Computed values

When Bi₅Pt₄MgLu₄Li (space group P3m1, no. 156) is calculated with r²SCAN, the volume is 24.7 Å3/atom.
When RuTeSe (space group Pmn21) is calculated with r²SCAN, the volume is 20.7 Å3/atom.
We ran r2SCAN+U+rVV10 on Mn₄Pb₃SrS₄Br₈ (space group Pm, no. 6) and found that its volume is 25.8 Å3/atom.
We ran r²SCAN on Al₂C₃N₆ (space group R3̄c, no. 167) and found that its volume is 10.6 Å3/atom.
We ran r²SCAN on AlNiGe (space group F4̄3m, no. 216) and found that its volume is 14.6 Å3/atom.
When RaGaSi5 (space group Pnma) is calculated with r²SCAN, the volume is 21.3 Å3/atom.
When AlZn₂CuTe₄ (space group I4̄, no. 82) is calculated with r²SCAN, the volume is 27.9 Å3/atom.
We ran HSE on MnZnS₂ (space group P4̄m2, no. 115) and found that its volume is 21.1 Å3/atom.
We ran HSE on SnBaGeSbAs (space group Pmm2, no. 25) and found that its volume is 31.6 Å3/atom.
We ran r²SCAN on Ga4Si3P4N12 (space group P-43n) and found that its volume is 12.1 Å3/atom.
When SbTe (space group P3̄m1, no. 164) is calculated with rev-vdW-DF2, the volume is 32.5 Å3/atom.
We ran r²SCAN on CoV₃Ti₄ (space group Im3̄m, no. 229) and found that its volume is 15.2 Å3/atom.